Calculated properties

Nd5Si3N (space group P63/mcm)
functional: r²SCAN
volume: 24 Å³/atom

RbCdBr3 (space group Pnma)
functional: HSE06
theoretical band gap E$_g$: 4.1 eV

CdZn4Te4S (space group I-4)
functional: r²SCAN
theoretical band gap E$_g$: 1.6 eV

monoclinic O8 Sr2 Ti3 (space group C2/m), start: r²SCAN
functional: G0W0@r2SCAN
minimum direct gap from r²SCAN-based G₀W₀: 5.18 eV
E$_g$,dir − E$_g$ (G0W0 on r2SCAN): 0.18 eV

orthorhombic Fe1 Ir1 Zr1 (space group Imma), neutral Fe vacancy
functional: r²SCAN
change in total cell magnetization due to one vacancy: 2.77 μB

monoclinic Ca2 Rh1 Si2 (space group C2/m)
functional: r²SCAN
density ρ: 3.87 g/cm³
signed distance to the hull of all other phases (positive above): 49 meV atom⁻¹
E$_{coh}$: 4.55 eV/atom
N(E$_F$): 0.38 per eV per atom

rhombohedral Bi$_2$Se$_3$ (space group R$\bar{3}$m)
functional: r2SCAN+rVV10
density ρ: 7.48 g/cm³
signed distance to the hull of all other phases (positive above): -72 meV atom⁻¹
E$_{coh}$: 3.08 eV/atom
experiment: density = 7.7 g/cm³ (293 K), cohesive energy = 2.62 eV per atom (heats of formation)

tetragonal Ca3 O8 Ta2 (space group I4$_1$/a)
functional: r2SCAN+U, scaled to measurement
r²SCAN+U emission energy E$_{em}$ of Mn²⁺: 2.39 eV

cubic Cu12 O4 S1 Zr12 (space group F$\bar{4}$3m), without spin polarization
functional: r²SCAN
formation enthalpy: -0.9 eV/atom

tetragonal Fe5 Ni3 (space group P4/mmm)
functional: r²SCAN
magnetic moment: 2.0 μB/atom
experiment: Fe0.625Ni0.375 (alloy): saturation moment per atom = 1.914 μB (2 K, mean moment, mainly fcc)

Ca2TaN3 (space group C2/c), (010) surface
functional: r²SCAN
γ$_{surf}$: 0.9 J m⁻²

cubic Se1 Te3 Zn4(331) slab (space group P$\bar{4}$3m)
functional: r²SCAN
γ$_{surf}$: 0.4 J m⁻²

AgMg2GaS4 (space group I-42m), (101) surface
functional: r²SCAN
γ$_{surf}$: 0.7 J m⁻²

orthorhombic Cu2 Mn1 Te3 (space group Pmmn)
functional: r2SCAN+rVV10
volume: 24 Å³/atom

tetragonal Ba2 F1 In1 O3 (space group P4/nmm)
functional: r2SCAN+rVV10
incompressibility: 95 GPa

orthorhombic B1 Ta1 (space group Cmcm)
functional: r²SCAN
formation enthalpy: -0.9 eV/atom

rhombohedral Al1 Co1 Fe6 (space group R3m)
functional: r²SCAN
formation enthalpy: -0.1 eV/atom

tetragonal Ba1 Bi2 Li2 (space group P4/nmm)
functional: r²SCAN
theoretical band gap E$_g$: 0.0 eV

tetragonal B2 Ge1 Ir5 Sc2(201) slab (space group P4/mbm)
functional: r²SCAN
vacuum work function: 4.5 eV

monoclinic In1 Nb3 O9 (space group P2$_1$/m)
functional: r²SCAN
magnetic moment: 0.0 μB/atom

orthorhombic Mo1 Ti1 Zr1 (space group Imma)
functional: r²SCAN
modulus of rigidity (G): 37 GPa
Young's modulus of elasticity: 101 GPa

hexagonal Gd1 Ge1 Zn1 (space group P6$_3$/mmc)
functional: r2SCAN+rVV10
formation enthalpy: -0.8 eV/atom

Sc3InS6 (space group C2/c)
functional: r2SCAN+rVV10
volume: 21 Å³/atom

LiNbO3-type LiTaO$_3$(01$\bar{1}$2) slab
functional: r²SCAN
γ$_{surf}$: 1.1 J m⁻²